NbGa3B2 in P3m1 was studied in r²SCAN, where its net magnetization equals 0.00 Bohr magnetons per atom. orthorhombic Ga5Ge3 in Cmcm was studied in r²SCAN, where its formation energy equals 0.15 eV per atom. Within anisotropic Eliashberg theory in r2SCAN, NbAl12 in Im-3 is found to have an anisotropic Migdal–Eliashberg critical temperature Tc calculated with r²SCAN of 8.6 K. Within r²SCAN, monoclinic Mn7N9W2 in C2 is found to have a modulus of rigidity (G) of 51 GPa and a Young's modulus of 135 GPa.